DFT results

* aminated monoclinic HfO2(001), with 3.8 bridging NH2 and 3.8 bridging OH per nm², reaction N-H* + RuO4 → N-RuO3(OH)* (with one of the surface's N pulled off it and onto the Ru in the product's settled form), 1.06 nm² cell: HSE06-D3(BJ)//r²SCAN+rVV10 (remark: not checked against measurements; the slab has a lower form) reaction energy from the separated reactants to the adsorbed products, with the surface annealed -1.31 eV